When the reaction AlH3(N(CH3)3)* → AlH2(N(CH3)3)* + H* on Rh(111) precovered with 1.3 hfac per nm² (1.57 nm² cell, hfac: hexafluoroacetylacetonate) is calculated with harmonic transition-state theory on RPBE//rev-vdW-DF2 (remark: may be too fast, as any rise to the separated fragments isn't counted), the log10 γ (reaction probability per gas-phase collision with the surface, no blocking by the layer, 300 °C) is 0.0.